Computed values

Compound & Space group & Case & Functional & Remark & Result \\
\hline
MgVO3 & Cmcm & Ti substituting for V, 1 in 6 & GW (G₀W₀@r2SCAN) & doubtful & calculated maximum gap around the Fermi energy 3.790 eV \\
RhCo3Ir5 & Imm2, #44 & - & DFT-PBEsol & doubtful & N(E) within ~0.4 eV of E_F 1.332 states/eV per atom; spin polarization near E_F -0.38 %; maximum site-projected spin moment 0.842 μ_B; mixing enthalpy with respect to I4/mmm RhCo8 and I4/mmm RhIr8 23.39 meV/atom \\
In3P2As & Pm & Sb substituting for P (site 3 of 4), 6.25% Sb & DFT-HSE06 & - & calculated maximum gap around the Fermi energy 0.953 eV; calculated E_LUMO − E_HOMO 0.953 eV \\
Co3Ni2Ag & P-6m2, #187 & (11-20) facet, 6.4 Å film & DFT-r2SCAN & - & work function φ 4.29 eV \\
Al2BP2As & I-4m2, #119 & (100) facet, 5.5 Å film & DFT-HSE06 & - & calculated band gap 0.00 eV \\
ScIn2Al2N5 & Cm & - & PET-MAD-S 1.6+D3(BJ) (machine-learned potential) & - & formation energy -1.06 eV atom⁻¹ \\
CaV3O8 & C2/m, #12 & (110) facet, 4.7 Å film & DFT-r2SCAN & - & mean NN distance 1.769 angstrom; film thickness (nucleus to nucleus) 3.070 angstrom; minimum interatomic distance 1.630 angstrom \\
HfVSe3Te & Pm, #6 & - & r2SCAN+D3(BJ) & - & mean V–neighbor distance (6 nearest neighbors) 2.600 angstrom \\
AgCu2Al4 & R-3m, #166 & Va_Ag^{0}, 28-atom cell & DFT (LDA) & - & N(E) within ~0.4 eV of E_F 0.290 states/eV per atom \\
Ir5Rh2Co7 & P3m1, #156 & - & PBEsol+DMFT & - & largest long-lived d-shell local moment in the paramagnetic state 1.046 μ_B; largest equal-time local magnetic moment of any d shell 1.736 μ_B \\
Ti3N & R-3c & Sn substituting for Ti, 1 in 24 & N12 & - & substitutional energy 1.41 eV \\
ordered Mg0.5Cd0.5I2 & P2/m, #10 & - & PBEsol+D3(BJ) & doubtful: it includes the strain energy of another functional's geometry & formation energy -1.18 eV atom⁻¹ \\
ThSi2 & P6/mmm, #191 & Si_i^{0}, 24-atom cell, Si-rich & DFT-r2SCAN & - & E_f 3.85 eV \\
CdHg2Zn2Se5 & Imm2, #44 & (100) facet, 6.2 Å film & DFT-PBEsol & - & surface energy 0.33 J m⁻² \\
MgPt2Al & P4/mmm, #123 & (110) facet, 10.2 Å film & r2SCAN+SOC & doubtful: it includes the strain energy of another functional's geometry & surface energy 1.58 J m⁻² \\
PuRu & Pm-3m, #221 & (110) facet, 9.4 Å film & DFT-PBEsol & doubtful & work function φ 3.09 eV \\